Computed values

Q: What does DFT-r2SCAN give for WC (space group P6̄m2) (WC-type, uniaxial compression along [21̄1̄0], other stress components relaxed) (remark: the structure may change to another form before the highest stress; past the first instability in r2SCAN)?
A: The compressive Cauchy stress at a compressive strain of 22% is 217.9 GPa, the compressive Cauchy stress at a compressive strain of 23% is 218.7 GPa, the compressive Cauchy stress at a compressive strain of 24% is 223.0 GPa, the compressive Cauchy stress at a compressive strain of 26% is 248.0 GPa, the compressive Cauchy stress at a compressive strain of 28% is 286.4 GPa and the compressive Cauchy stress at a compressive strain of 30% is 329.7 GPa.

Task: estimate the RPBE result for InAs (space group F4̄3m) (compressive loading in the [100] direction, uniaxial stress state).
Answer: compressive Cauchy stress at a compressive strain of 12% 3.92 GPa, compressive Cauchy stress at a compressive strain of 14% 4.29 GPa, compressive Cauchy stress at a compressive strain of 16% 4.60 GPa, compressive Cauchy stress at a compressive strain of 18% 4.83 GPa, compressive Cauchy stress at a compressive strain of 20% 5.03 GPa and compressive Cauchy stress at a compressive strain of 22% 5.13 GPa